Calculated properties

HfZrSi2O8 (No. 82), -1.2% (001) biaxial strain; PET-OMat-S (machine-learned potential); E_strained − E_unstrained: 4.420 meV atom⁻¹; average in-plane stress (tensile positive): -6.016 GPa